First-principles data

crystal & symmetry & system & method & remark & result & experiment \\
\hline
tetragonal RuRbKS$_2$Cl$_4$ & I$\bar{4}$m2, No. 119 & - & LDA & doubtful & mean clamped-ion dielectric constant 7.636; isotropically averaged refractive index n(λ → ∞) 2.763 & - \\
monoclinic ordered Mg$_{0.5}$Zn$_{0.25}$Cd$_{0.25}$Te & Pm, No. 6 & +2.4% biaxial strain in the (001) plane, other dimensions held & PBEsol & doubtful & mean clamped-ion dielectric constant 7.062; isotropically averaged refractive index n(λ → ∞) 2.658 & - \\
rhombohedral Bi$_3$Sb$_3$WO$_{12}$ & R3, No. 146 & - & r²SCAN+D3(BJ) & - & mean clamped-ion dielectric constant 5.578; isotropically averaged refractive index n(λ → ∞) 2.362; optical anisotropy Δn (n$_e$ − n$_o$) 0.061 & - \\
Bi6WO12 & R-3 & - & PBEsol & - & mean clamped-ion dielectric constant 7.137; isotropically averaged refractive index n(λ → ∞) 2.672; optical anisotropy Δn (n$_e$ − n$_o$) -0.085 & - \\
orthorhombic K$_4$H$_3$Br & Pmmm, No. 47 & - & PBEsol & - & mean clamped-ion dielectric constant 2.768; isotropically averaged refractive index n(λ → ∞) 1.664 & - \\
orthorhombic TlNaSSe & I2$_1$2$_1$2$_1$, No. 24 & - & r2SCAN & doubtful & mean clamped-ion dielectric constant 5.610; isotropically averaged refractive index n(λ → ∞) 2.369 & - \\
Ba2LaTaO6 & P21/c & - & r²SCAN+D3(BJ)-ATM & - & mean clamped-ion dielectric constant 4.311; isotropically averaged refractive index n(λ → ∞) 2.076 & - \\
calcium titanate-type magnesium aluminium oxide & - & +2.25% uniaxial strain along [100], other dimensions held & r²SCAN+D3(BJ)-ATM & - & mean clamped-ion dielectric constant 3.113; isotropically averaged refractive index n(λ → ∞) 1.764 & unstrained MgAl2O4 (Fd-3m): electronic permittivity 2.96 (square of refractive index); unstrained MgAl2O4 (spinel, Fd-3m): refractive index 1.72 (visible light) \\
KCuAl2Se4 & I-4 & - & PBEsol & doubtful & mean clamped-ion dielectric constant 7.056; isotropically averaged refractive index n(λ → ∞) 2.656 & - \\
orthorhombic AgNa$_2$RbO$_2$ & Pnnm, No. 58 & - & r2SCAN & - & mean clamped-ion dielectric constant 3.435; isotropically averaged refractive index n(λ → ∞) 1.853 & - \\
KAgCdSe2 & P2/c & - & PBEsol & - & mean clamped-ion dielectric constant 5.660; isotropically averaged refractive index n(λ → ∞) 2.379 & - \\
tetragonal ordered Hg$_{0.2}$Zn$_{0.8}$Te & I$\bar{4}$m2, No. 119 & - & PBEsol & doubtful & mean clamped-ion dielectric constant 10.34; isotropically averaged refractive index n(λ → ∞) 3.215 & - \\
monoclinic CdCaSr$_4$O$_6$ & C2/m, No. 12 & - & PBEsol & - & mean clamped-ion dielectric constant 4.211; isotropically averaged refractive index n(λ → ∞) 2.052 & - \\
orthorhombic Fr$_2$Se$_2$S & Cmc2$_1$, No. 36 & - & r2SCAN & - & mean clamped-ion dielectric constant 3.902; isotropically averaged refractive index n(λ → ∞) 1.975 & - \\
NaLi2N9 & C2/m & - & r²SCAN+D3(BJ) & - & mean clamped-ion dielectric constant 2.614; isotropically averaged refractive index n(λ → ∞) 1.617 & - \\
triclinic ordered TlInBr$_{2.5}$Cl$_{0.5}$ & P1, No. 1 & - & r2SCAN & - & mean clamped-ion dielectric constant 4.417; isotropically averaged refractive index n(λ → ∞) 2.102 & - \\
trigonal ordered Cd$_{0.75}$Zn$_{0.25}$Te & P3m1, No. 156 & - & PBEsol & doubtful & mean clamped-ion dielectric constant 8.778; orientation-averaged phonon thermal conductivity at 300 K 3.900 W m⁻¹ K⁻¹; 300 K lattice thermal conductivity (LTC) transverse to the c axis 3.935 W m⁻¹ K⁻¹; lattice thermal conductivity in the c direction at 300 K 3.828 W m⁻¹ K⁻¹; Tr(κ$_L$)/3 at 300 K with zero isotopic mass variance 3.966 W m⁻¹ K⁻¹; isotropically averaged refractive index n(λ → ∞) 2.963 & - \\
orthorhombic diyttrium trisulfide & Fddd, No. 70 & on the lattice of Sc2S3 & r²SCAN+D3(BJ) & - & mean clamped-ion dielectric constant 6.709; isotropically averaged refractive index n(λ → ∞) 2.590 & unstrained Y2S3 (P21/m): refractive index 2.61 (at 589 nm) \\
trigonal RhNaKRbH$_6$ & P3m1, No. 156 & - & PBEsol & - & mean clamped-ion dielectric constant 2.908; isotropically averaged refractive index n(λ → ∞) 1.705; optical anisotropy Δn (n$_e$ − n$_o$) -0.038 & - \\
c-boron monophosphide & - & - & r²SCAN+D3(BJ)-ATM & - & mean clamped-ion dielectric constant 8.737; isotropically averaged refractive index n(λ → ∞) 2.956; optical anisotropy Δn (n$_e$ − n$_o$) 0.000 & electronic permittivity 8.6 (zincblende), refractive index 3 (at 632.8 nm, 298 K, Brewster angle) \\
monoclinic calcium metaniobate & C2/m, No. 12 & - & r²SCAN+D3(BJ)-ATM & - & mean clamped-ion dielectric constant 3.961; isotropically averaged refractive index n(λ → ∞) 1.990 & CaNb2O6 (fersmite, Pbcn): refractive index 2.07 (single crystal, least principal value) \\
CdTiO3 & R3c & on the lattice of MgTiO3 & SG4 & - & mean clamped-ion dielectric constant 6.583; isotropically averaged refractive index n(λ → ∞) 2.566; optical anisotropy Δn (n$_e$ − n$_o$) -0.016 & - \\
orthorhombic ordered YIn$_{0.5}$Ga$_{0.5}$N$_2$ & Amm2, No. 38 & - & r²SCAN+D3(BJ) & - & mean clamped-ion dielectric constant 6.577; isotropically averaged refractive index n(λ → ∞) 2.565 & - \\
triclinic ScYLa$_2$O$_6$ & P1, No. 1 & - & PBEsol & - & mean clamped-ion dielectric constant 4.400; isotropically averaged refractive index n(λ → ∞) 2.098 & - \\
In2TeS & Pmn21 & - & PBEsol & doubtful & mean clamped-ion dielectric constant 14.97; orientation-averaged phonon thermal conductivity at 300 K 1.912 W m⁻¹ K⁻¹; Tr(κ$_L$)/3 at 300 K with zero isotopic mass variance 1.920 W m⁻¹ K⁻¹; isotropically averaged refractive index n(λ → ∞) 3.869 & - \\
trigonal Ba$_2$H$_3$Br & P$\bar{3}$m1, No. 164 & - & r2SCAN & - & mean clamped-ion dielectric constant 3.934; isotropically averaged refractive index n(λ → ∞) 1.983; optical anisotropy Δn (n$_e$ − n$_o$) -0.094 & - \\
tetragonal ordered CsNa$_{0.5}$Li$_{0.5}$Se & P$\bar{4}$m2, No. 115 & - & PBEsol & - & mean clamped-ion dielectric constant 4.367; isotropically averaged refractive index n(λ → ∞) 2.090; optical anisotropy Δn (n$_e$ − n$_o$) -0.035 & - \\
rhombohedral ordered CaHg$_{0.5}$Zn$_{0.5}$S$_2$ & R3m, No. 160 & - & r2SCAN & - & mean clamped-ion dielectric constant 4.968; isotropically averaged refractive index n(λ → ∞) 2.229 & - \\
monoclinic NbLaCaBaO$_6$ & Cm, No. 8 & - & PBEsol & - & mean clamped-ion dielectric constant 4.866; isotropically averaged refractive index n(λ → ∞) 2.206 & - \\
trigonal sodium hexafluorostannate(IV) & P$\bar{3}$1m, No. 162 & - & SG4 & - & mean clamped-ion dielectric constant 2.006; isotropically averaged refractive index n(λ → ∞) 1.416; optical anisotropy Δn (n$_e$ − n$_o$) 0.004 & - \\
LiZrPdIn & F-43m & - & PBEsol & doubtful & mean clamped-ion dielectric constant 21.48; isotropically averaged refractive index n(λ → ∞) 4.634 & - \\
triclinic Mg$_3$CaAs$_2$N$_6$ & P1, No. 1 & - & PBEsol & - & mean clamped-ion dielectric constant 4.937; isotropically averaged refractive index n(λ → ∞) 2.222 & - \\